{"formula": "Ga7AlAs8", "sg": "F-43m", "case": "(331) surface", "xc": "r²SCAN+rVV10", "remark": "may be polar", "γ_surf [J m⁻²]": 1.1}
{"formula": "Y6CN2", "sg": "C2/m", "xc": "r²SCAN", "volume per atom [Å³/atom]": 22}